{"compound": "CsFeGeO4", "space_group": "Cc", "method": "DFT (r2SCAN)", "Debye average elastic wave velocity (vm) [km/s]": 2.29, "maximum speed of sound in any direction [km/s]": 4.43, "minimum sound velocity over all directions [km/s]": 1.72, "longitudinal acoustic impedance of the polycrystalline aggregate [MRayl]": 16.6, "Cahill minimum thermal conductivity κ_min at 300 K [W/m-K]": 0.61}
{"compound": "tetragonal LuIrIn5", "space_group": "P4/mmm, #123", "method": "DFT (PBE)", "remark": "metallic, and in good metals electrons carry most of the heat", "Debye average elastic wave velocity (vm) [km/s]": 1.94, "maximum speed of sound in any direction [km/s]": 3.60, "minimum sound velocity over all directions [km/s]": 1.61, "longitudinal acoustic impedance of the polycrystalline aggregate [MRayl]": 32.8, "Cahill minimum thermal conductivity κ_min at 300 K [W/m-K]": 0.45}
{"compound": "triclinic LiOH·2H2O", "space_group": "P1, #1", "method": "r²SCAN+rVV10", "Debye average elastic wave velocity (vm) [km/s]": 3.57, "minimum sound velocity over all directions [km/s]": 2.44, "longitudinal acoustic impedance of the polycrystalline aggregate [MRayl]": 9.7, "Cahill minimum thermal conductivity κ_min at 300 K [W/m-K]": 1.52}
{"compound": "monoclinic Y2O3", "space_group": "C2/m", "method": "DFT (r2SCAN)", "Debye average elastic wave velocity (vm) [km/s]": 3.95, "maximum speed of sound in any direction [km/s]": 7.51, "minimum sound velocity over all directions [km/s]": 2.67, "longitudinal acoustic impedance of the polycrystalline aggregate [MRayl]": 36.7, "Cahill minimum thermal conductivity κ_min at 300 K [W/m-K]": 1.12}
{"compound": "rhombohedral W2Mo2N3", "space_group": "R3m, #160", "method": "DFT (PBEsol)", "remark": "metallic, and in good metals electrons carry most of the heat", "Debye average elastic wave velocity (vm) [km/s]": 4.27, "maximum speed of sound in any direction [km/s]": 7.49, "minimum sound velocity over all directions [km/s]": 3.46, "longitudinal acoustic impedance of the polycrystalline aggregate [MRayl]": 92.0, "Cahill minimum thermal conductivity κ_min at 300 K [W/m-K]": 1.33}
{"compound": "rhombohedral Ba2SrY4O9", "space_group": "R3, #146", "method": "DFT (r2SCAN)", "Debye average elastic wave velocity (vm) [km/s]": 3.43, "maximum speed of sound in any direction [km/s]": 6.34, "minimum sound velocity over all directions [km/s]": 2.68, "longitudinal acoustic impedance of the polycrystalline aggregate [MRayl]": 31.4, "Cahill minimum thermal conductivity κ_min at 300 K [W/m-K]": 0.90}
{"compound": "monoclinic RbFeO(SO4)", "space_group": "P2_1, #4", "method": "DFT (r2SCAN)", "Debye average elastic wave velocity (vm) [km/s]": 2.27, "maximum speed of sound in any direction [km/s]": 3.99, "minimum sound velocity over all directions [km/s]": 1.66, "longitudinal acoustic impedance of the polycrystalline aggregate [MRayl]": 10.9, "Cahill minimum thermal conductivity κ_min at 300 K [W/m-K]": 0.61}
{"compound": "orthorhombic HfNiBe", "space_group": "Pnma, #62", "method": "DFT (r2SCAN)", "remark": "metallic, and in good metals electrons carry most of the heat", "Debye average elastic wave velocity (vm) [km/s]": 2.92, "maximum speed of sound in any direction [km/s]": 5.38, "minimum sound velocity over all directions [km/s]": 1.89, "longitudinal acoustic impedance of the polycrystalline aggregate [MRayl]": 50.8, "Cahill minimum thermal conductivity κ_min at 300 K [W/m-K]": 0.91}
{"compound": "cubic LaAuSn", "space_group": "F-43m, #216", "method": "r²SCAN+rVV10", "Debye average elastic wave velocity (vm) [km/s]": 2.09, "maximum speed of sound in any direction [km/s]": 3.85, "minimum sound velocity over all directions [km/s]": 1.72, "longitudinal acoustic impedance of the polycrystalline aggregate [MRayl]": 33.1, "Cahill minimum thermal conductivity κ_min at 300 K [W/m-K]": 0.43}
{"compound": "tetragonal Tl2PdSnS4", "space_group": "I4/mcm, #140", "method": "r²SCAN+rVV10", "Debye average elastic wave velocity (vm) [km/s]": 1.64, "maximum speed of sound in any direction [km/s]": 4.19, "minimum sound velocity over all directions [km/s]": 1.25, "longitudinal acoustic impedance of the polycrystalline aggregate [MRayl]": 19.1, "Cahill minimum thermal conductivity κ_min at 300 K [W/m-K]": 0.38}
{"compound": "rhombohedral GeAs2Te4", "space_group": "R-3m, #166", "method": "r²SCAN+rVV10", "Debye average elastic wave velocity (vm) [km/s]": 2.25, "maximum speed of sound in any direction [km/s]": 4.25, "minimum sound velocity over all directions [km/s]": 1.65, "longitudinal acoustic impedance of the polycrystalline aggregate [MRayl]": 22.1, "Cahill minimum thermal conductivity κ_min at 300 K [W/m-K]": 0.46}
{"compound": "KCuC2", "space_group": "P42/mmc", "method": "DFT (r2SCAN)", "Debye average elastic wave velocity (vm) [km/s]": 1.85, "maximum speed of sound in any direction [km/s]": 9.15, "minimum sound velocity over all directions [km/s]": 0.88, "longitudinal acoustic impedance of the polycrystalline aggregate [MRayl]": 11.2, "Cahill minimum thermal conductivity κ_min at 300 K [W/m-K]": 0.65}
{"compound": "cubic CsPaS3", "space_group": "Pm-3m, #221", "method": "r²SCAN+rVV10", "Debye average elastic wave velocity (vm) [km/s]": 2.88, "maximum speed of sound in any direction [km/s]": 5.53, "minimum sound velocity over all directions [km/s]": 2.14, "longitudinal acoustic impedance of the polycrystalline aggregate [MRayl]": 25.0, "Cahill minimum thermal conductivity κ_min at 300 K [W/m-K]": 0.56}
{"compound": "rhombohedral Tl2O", "space_group": "R-3m, #166", "method": "r²SCAN+rVV10", "Debye average elastic wave velocity (vm) [km/s]": 1.26, "maximum speed of sound in any direction [km/s]": 2.44, "minimum sound velocity over all directions [km/s]": 0.96, "longitudinal acoustic impedance of the polycrystalline aggregate [MRayl]": 22.0, "Cahill minimum thermal conductivity κ_min at 300 K [W/m-K]": 0.30}
{"compound": "hexagonal RbCdAs", "space_group": "P-6m2, #187", "method": "r²SCAN+rVV10", "Debye average elastic wave velocity (vm) [km/s]": 2.13, "maximum speed of sound in any direction [km/s]": 4.25, "minimum sound velocity over all directions [km/s]": 1.58, "longitudinal acoustic impedance of the polycrystalline aggregate [MRayl]": 16.2, "Cahill minimum thermal conductivity κ_min at 300 K [W/m-K]": 0.40}
{"compound": "orthorhombic Ag2HgBr4", "space_group": "Cmmm, #65", "method": "DFT (PBEsol)", "Debye average elastic wave velocity (vm) [km/s]": 1.35, "maximum speed of sound in any direction [km/s]": 2.73, "minimum sound velocity over all directions [km/s]": 1.08, "longitudinal acoustic impedance of the polycrystalline aggregate [MRayl]": 17.5, "Cahill minimum thermal conductivity κ_min at 300 K [W/m-K]": 0.31}